Calculated properties

r2SCAN ΔSCF on r2SCAN+rVV10 geometries run on fluorinated m-HfO2(-111) slab with 18.3 F atoms per nm² of surface, surface Hf atom (bonded to 3 O and 4 F, and to F of the adsorbate; 2.1 Å below the adsorbate-free surface's top heavy atom) beside intact adsorbed HF, coverage 0.76 per nm² (remark: its lab check passed, but had no case like this; the surface is metastable, as it has a lower form; its calibration, in a metal, may not carry over; a bond of the surface opens; less sure for a transition metal in a compound) finished: Hf 4f7/2 core ionization energy (relative to the vacuum level of the surface with no adsorbate, calibrated using one experimental peak) = 24.90 eV